amorphous TiSi2O6, one Kr atom, at one cell's bottleneck, in a ring of 1 Ti, 7 Si and 8 O atoms, centred 1.77 Å from the nearest atom of the undisturbed glass, closest contact Kr to O 2.76 Å | r2SCAN+rVV10 (remark: a learned potential made the glass) | hop distance over the barrier: 6.1 Å | maximum net host-atom displacement Δr_max for the jump: 0.8 Å | barrier height of that single hop above the higher of its two minima, at coarser numerical settings: 1.69 eV | hopping barrier for that one jump from its deeper minimum, using coarser settings: 1.98 eV